DFT results

Crystal & System & Method & Average dynamical charge of Nb, Born (transverse) [e] & Average dynamical charge of Zr, Born (transverse) [e] & Average dynamical charge of Sr, Born (transverse) [e] & Average dynamical charge of O, Born (transverse) [e] \\
\hline
polar orthorhombic (Pca21) ZrO2 with Sr on 3.12% of the cation sites and Nb on 6.25% of the cation sites & σ = 0, single SQS configuration, Zr29Nb2SrO64 & r2SCAN+rVV10 & 6.27 & 5.39 & 2.65 & -2.68 \\